Simulation summary

| Formula | Symmetry | Method | Result |
|---|---|---|---|
| MoMg3N4 | I-42m, #121 | at 0 K, r2SCAN | largest clamped Pockels coefficient r 0.95 pm/V; largest clamped n³r 10.4 pm/V; clamped n³r over the permittivity along the field in the best direction 1.07 pm/V |
| alpha-Pb3V2O8 | C2 | at 0 K, r2SCAN | largest clamped Pockels coefficient r 6.69 pm/V; clamped n³r in the best direction 74.0 pm/V; largest clamped n³r over the permittivity along the field 2.33 pm/V |
| Ti7Cd5PbO20 | P1, #1 | at 0 K, LDA | largest clamped Pockels coefficient r 42.94 pm/V; largest clamped n³r 728.7 pm/V; largest clamped n³r over the permittivity along the field 8.02 pm/V |
| Li6GeSi2O9 | Cmc21, #36 | at 0 K, r2SCAN | largest clamped Pockels coefficient r 2.16 pm/V; clamped n³r in the best direction 9.7 pm/V; largest clamped n³r over the permittivity along the field 1.31 pm/V |
| LuBiS3 | R3c | at 0 K, r2SCAN+D4 | largest clamped Pockels coefficient r 9.33 pm/V; largest clamped n³r 223.7 pm/V; clamped n³r over the permittivity along the field in the best direction 5.66 pm/V |
| CsIO3 | R3m, #160 | at 0 K, r2SCAN | largest clamped Pockels coefficient r 4.66 pm/V; clamped n³r in the best direction 25.9 pm/V; largest clamped n³r over the permittivity along the field 4.19 pm/V |
| RbIrPbH6 | F-43m | at 0 K, PBEsol | largest clamped Pockels coefficient r 54.33 pm/V; largest clamped n³r 710.1 pm/V; largest clamped n³r over the permittivity along the field 19.17 pm/V |
| TaTiLaO6 | Pna21, #33 | at 0 K, r2SCAN | largest clamped Pockels coefficient r 16.70 pm/V; clamped n³r in the best direction 223.4 pm/V; largest clamped n³r over the permittivity along the field 2.01 pm/V |